Calculated properties

[DFT-r2SCAN] AuAg2Y2Sr (space group No. 107): density ρ = 7.480 g/cm³, mean nearest-neighbour distance = 3.108 Å, a-axis lattice constant = 5.190 Å, unit-cell parameter c = 22.35 Å, average distance between Sr and its 14 nearest neighbours = 3.539 Å